Calculated properties

r²SCAN's bands fitted to HSE06's (with spin-orbit coupling) predicts that Pb2TeI2 in R-3m (temperature: 300, bands: hse06, carriers: holes, doping: 19) has a HSE06+SOC band gap of the bands used of 1.01 eV.

r²SCAN+U+V (U and V by linear response) predicts that AlReO2F4 in P4/mmm (element: Re) has a maximum atomic moment m_max within r²SCAN+U+V of 0.00 μ_B.

DFT (PBEsol) predicts that YMg5Pt in P4/mmm has a density ρ of 4.29 g/cm3 and a total density of states (TDOS) at EF of 0.66 per eV per atom.

r2SCAN meta-GGA predicts that R-niobium(V) oxide has an ε∞ of 4.71, a minimum optical vibrational frequency of 125 cm^-1, an ω_max(Γ) with LO–TO splitting of 988 cm^-1 and a Pekar factor 1/ε∞ − 1/ε_0 of 0.166.

HSE06 hybrid DFT predicts that CaPbS2 in I4_1/amd has a calculated minimum direct energy gap of 2.00 eV.

r2SCAN meta-GGA gives BeHCl in P2_12_12_1 an E_form of -0.85 eV/atom.

r²SCAN+rVV10 predicts that Ca3Ti2ON4 in Immm has an E_form of -1.98 eV/atom.

r²SCAN+rVV10 predicts that CaZnBr4 in I41/a has an ω_max(Γ) without LO-TO splitting of 218 cm^-1, a position of the strongest Raman peak between 120 and 400 cm⁻¹ of 183 cm^-1, a Raman scattering efficiency of the strongest peak in the 120–400 cm⁻¹ range of 150.9 10⁻⁹ per cm and steradian, a total Raman efficiency S_tot in the 120–400 cm⁻¹ window without LO lines of 204.1 10⁻⁹ per cm and steradian and a Raman area ratio A_peak/A_total (strongest peak within 120–400 cm⁻¹ over full spectrum) of 38 %.

r2SCAN meta-GGA predicts that Li6Cu8Zn15 in R-3m has an a* minus b* in the CIE L*a*b* colour space of -17.

r²SCAN+D4 predicts that ZnB28N28 in P321 has an E_form of -1.34 eV/atom.

a learned potential, quasi-harmonic to first order, on a structure that the potential relaxed and DFT didn't gives NiAlSi2P4 in I-42m a MLIP-predicted CLTE at T = 300 K, averaged over the three axes of 3.7 ppm/K, a mean linear thermal expansion coefficient from 300 to 1000 K predicted by a machine-learning potential of 4.8 ppm/K, an average Grüneisen parameter at 300 K from a machine-learning potential of 0.60, a MLIP-predicted isochoric thermal pressure coefficient at 300 K of 1.15 MPa/K, an a-axis CTE at 300 K (MLIP) of 4.1 ppm/K and a linear thermal expansion coefficient along the b axis at 300 K from a machine-learned potential of 4.1 ppm/K.

time-dependent LDA predicts that Tc3IrSi4 in R3 has a TDDFT principal electron energy-loss peak position of 23.6 eV.

HSE06 hybrid DFT gives Cs2PbGeI6 in R-3 a calculated minimum direct energy gap of 1.49 eV.

r2SCAN meta-GGA predicts that potassium scandium tungstate in P-3m1 has an ε∞ of 2.99, a minimum optical vibrational frequency of 57 cm^-1, an ω_max(Γ) with LO–TO splitting of 1018 cm^-1, a largest principal refractive index of 1.75 and a largest principal Born effective charge of Sc of 5.37 e.

r2SCAN meta-GGA gives Eu2CuO4 in I4/mmm a maximum on-site magnetic moment of 5.95 μ_B, a net magnetization of 0.00 T and a FM stabilisation energy against the most favourable competing order of -17 meV per magnetic atom.

r2SCAN meta-GGA gives Ni2CuAgSn4 in P-3m1 a net spin moment of 0.00 μ_B/atom.

r²SCAN+rVV10 gives Cs2HgPdBr6 in I4/mmm an atomic volume of 33.2 Å3/atom.

a calculation of effective masses (r²SCAN on HSE06+D3's structure, without spin-orbit coupling) gives CaCdSbBr in P-3m1 a mh* along the lightest direction of 0.42 m0, a VB1–VB2 splitting at the VBM of 0.00 eV, a smallest splitting between the lowest and next conduction bands near the conduction band minimum of 0.43 eV and a minimum VB1–VB2 splitting over states near the VBM of 0.00 eV.

r2SCAN meta-GGA predicts that Sr2LaSbO6 in P2_1/c has an E_form of -2.85 eV/atom.

r2SCAN meta-GGA gives TiB12 in Fm-3m a net spin moment of 0.00 μ_B/atom.

DFT (PBE) gives khatyrkite (copper dialuminide) an E_form of -0.16 eV/atom. When it is measured, the formation enthalpy is -9.75 kcal/mol, or -0.141 eV/atom (298 K).

r²SCAN, of the electrons alone, at long wavelengths predicts that Ba2Cu2HfSe5 in C2/m has an optical birefringence of 0.409 and a refr. index of 2.931.

r²SCAN+D4 gives Cu2ZrCl6 in P-1 an atomic volume of 22.7 Å3/atom.

r2SCAN meta-GGA predicts that GaGe2Te in R3m (temperature: 300, doping: 20) has an electron m*_cond at n = 10²⁰ cm⁻³ and 300 K of 0.21 m0, a complexity factor Nv*K* at an electron doping level of 10²⁰ cm⁻³ and T = 300 K of 3.9, a maximum n-type power factor along the best axis at 300 K (τ = 10 fs) of 5.9 μW/(cm K²), a conductivity effective mass at a hole concentration of 10²⁰ cm⁻³ and 300 K of 0.36 m0, a complexity factor (p-type, 10²⁰ carriers/cm³, 300 K) of 1.0 and a maximum p-type power factor along the best axis at 300 K (τ = 10 fs) of 6.7 μW/(cm K²).

r²SCAN+D4 predicts that SiHBr in C2/m has a net spin moment of 0.00 μ_B/atom.

r2SCAN meta-GGA predicts that HfSeS2 in P-1 has an electron effective mass m* of 0.23 m0.

r2SCAN meta-GGA predicts that Zr2Re in I4/mmm has an E_form of -0.18 eV/atom.

HSE06 hybrid DFT predicts that LaZn3N3 in P6_3/m has a calculated band-gap energy of 1.73 eV.

r²SCAN+rVV10 with independent particles and G0W0's gap, at 230 nm predicts that AlSbO3 in R-3 has a birefringence Δn at 230 nm for a photon energy below the direct gap of 0.226 and an index of refraction at λ = 230 nm (if hν is below the direct bandgap) of 2.23.

r2SCAN meta-GGA predicts that antimony(III) oxide in Pccn has an ε∞ of 5.07.

r²SCAN+rVV10 gives Cs3Sn2H4F7 in C2/m an atomic volume of 22.6 Å3/atom.

DD-r²SCANH with spin-orbit coupling gives InNbO4 in P2/c a DD-r2SCANH minimum direct gap minus fundamental gap of 0.13 eV.